Simulation summary

| Crystal | Space group | Case | Functional | Empty surface states below conduction bottom [eV] | Tensile surface stress averaged over directions [N/m] |
|---|---|---|---|---|---|
| Ti3Sn2O10 | Cmm2 | (010) surface, ending in 5 O over Ti6Sn4O10 | DFT-r2SCAN | 0.25 | 1.1 |
| monoclinic CuAlSeS | #9 | (010) surface, Cu-terminated, with AlSeS beneath | DFT-r2SCAN | 0.26 | 0.4 |